{"formula": "4H-GaSe", "xc": "rev-vdW-DF2", "formation energy from the elements [eV/atom]": -0.56, "lab value": "GaSe (phase not stated): formation enthalpy = -161.2 kJ/mol"}
{"formula": "Rb4Cd4O2Se3S", "sg": "P1", "xc": "PBEsol", "formation energy from the elements [eV/atom]": -1.00}
{"formula": "CaZnSn", "sg": "F-43m, cubic", "xc": "PBEsol", "formation energy from the elements [eV/atom]": -0.49}
{"formula": "Hf4Zr2C3O2", "sg": "C2, monoclinic", "xc": "LDA", "remark": "doubtful: it includes the strain energy of another functional's geometry", "formation energy from the elements [eV/atom]": -1.74}
{"formula": "Li3AgPb4Te4F4", "sg": "I-42m, tetragonal", "xc": "PET-MAD-S 1.6 (machine-learned potential)", "formation energy from the elements [eV/atom]": -1.41}
{"formula": "Ag2Zn3Ga2", "sg": "C2/m, monoclinic", "xc": "PET-OMAD-S (machine-learned potential)", "remark": "doubtful: it relaxed to a cell whose proportions differ from the given one's by over 8%", "formation energy from the elements [eV/atom]": -0.02}
{"formula": "Mg6SeS2Te3", "sg": "P31m, trigonal", "xc": "r2SCAN", "formation energy from the elements [eV/atom]": -1.28}
{"formula": "ordered Sn0.5Si2.5N4", "sg": "Pm, monoclinic", "xc": "MACE-MPA-0 (machine-learned potential)", "formation energy from the elements [eV/atom]": -0.85}
{"formula": "Ta2WAl", "sg": "P4/mmm", "xc": "HSE06", "remark": "doubtful: it includes the strain energy of another functional's geometry", "formation energy from the elements [eV/atom]": -0.17}
{"formula": "Mn2ReCdGe2", "sg": "Cccm, orthorhombic", "xc": "r2SCAN", "formation energy from the elements [eV/atom]": 0.09}
{"formula": "VSn2S4Se2", "sg": "C2/m, monoclinic", "case": "nanosheet, 1-layer-thick film", "xc": "BEEF-vdW", "remark": "doubtful: it includes the strain energy of another functional's geometry", "formation energy from the elements [eV/atom]": -0.41}
{"formula": "Sn3Ge4", "sg": "C2/m", "xc": "PBEsol", "formation energy from the elements [eV/atom]": 0.03}
{"formula": "NbW3Rh4Ni8", "sg": "I4/mmm, tetragonal", "xc": "HSE06", "formation energy from the elements [eV/atom]": -0.04}
{"formula": "Zr2TiIr2RhIn3", "sg": "Amm2, orthorhombic", "xc": "r2SCAN+SOC", "remark": "doubtful: it includes the strain energy of another functional's geometry", "formation energy from the elements [eV/atom]": -0.70}
{"formula": "YMoN3", "sg": "C2/c", "xc": "r2SCAN+rVV10+SOC", "remark": "doubtful: it includes the strain energy of another functional's geometry", "formation energy from the elements [eV/atom]": -1.16}
{"formula": "Mn2Sn3O8", "sg": "C2/m, monoclinic", "xc": "r2SCAN", "formation energy from the elements [eV/atom]": -1.82}
{"formula": "ZrBrCl", "sg": "P21/m, monoclinic", "xc": "mBEEF", "remark": "doubtful: it includes the strain energy of another functional's geometry", "formation energy from the elements [eV/atom]": -1.64}
{"formula": "Ta2O3", "sg": "R-3, rhombohedral", "xc": "r2SCAN", "formation energy from the elements [eV/atom]": -2.62}
{"formula": "Y3ScGe8", "sg": "C222, orthorhombic", "xc": "vdW-DF2", "remark": "doubtful: it includes the strain energy of another functional's geometry", "formation energy from the elements [eV/atom]": -0.27}
{"formula": "RbBeCl3", "sg": "Cmc21, orthorhombic", "xc": "PET-OMAD-S (machine-learned potential)", "formation energy from the elements [eV/atom]": -1.73}
{"formula": "Rb2PbO3", "sg": "Pnma", "xc": "PBEsol+D3", "remark": "doubtful: it includes the strain energy of another functional's geometry", "formation energy from the elements [eV/atom]": -1.38}
{"formula": "Zr5RuFe4", "sg": "P4/mmm, tetragonal", "xc": "HSE06", "remark": "doubtful: it includes the strain energy of another functional's geometry", "formation energy from the elements [eV/atom]": -0.05}
{"formula": "TiV4Pt5", "sg": "P4/mmm", "xc": "optB88-vdW", "remark": "doubtful: it includes the strain energy of another functional's geometry", "formation energy from the elements [eV/atom]": -0.64}
{"formula": "HfTe", "sg": "P-6m2, hexagonal", "xc": "TM", "remark": "doubtful: it includes the strain energy of another functional's geometry", "formation energy from the elements [eV/atom]": -0.78}
{"formula": "Zr2TiRuN4", "sg": "P21/m, monoclinic", "xc": "r2SCAN", "formation energy from the elements [eV/atom]": -1.36}
{"formula": "KZrTe2", "sg": "R3m, rhombohedral", "xc": "MS0", "remark": "doubtful: it includes the strain energy of another functional's geometry", "formation energy from the elements [eV/atom]": -1.03}
{"formula": "Hf2TiTe6", "sg": "R-3, rhombohedral", "xc": "LDA", "remark": "doubtful: it includes the strain energy of another functional's geometry", "formation energy from the elements [eV/atom]": -0.75}
{"formula": "Pt2Ni3Cu5", "sg": "P-6m2", "xc": "LDA", "remark": "doubtful: it includes the strain energy of another functional's geometry", "formation energy from the elements [eV/atom]": 0.05}
{"formula": "Ti6CuGa2", "sg": "P-62m, hexagonal", "xc": "HSE06", "remark": "doubtful: it includes the strain energy of another functional's geometry", "formation energy from the elements [eV/atom]": -0.25}
{"formula": "ordered Ba0.5Sr0.5Hg2", "sg": "F-43m, cubic", "xc": "rMS-RPBEl", "remark": "doubtful: it includes the strain energy of another functional's geometry", "formation energy from the elements [eV/atom]": -0.44}
{"formula": "Na2ThAg2Se4", "sg": "C2/m, monoclinic", "xc": "PBEsol", "formation energy from the elements [eV/atom]": -1.01}
{"formula": "MnZn11Ga", "sg": "Cm, monoclinic", "xc": "PBEsol", "formation energy from the elements [eV/atom]": 0.05}